When NaAl2F7 in Imma is calculated with r2SCAN, the density is 2.90 g/cm³, the formation energy with respect to competing phases is 16 meV per atom and the cohesive energy (E_coh) is 5.14 eV atom⁻¹.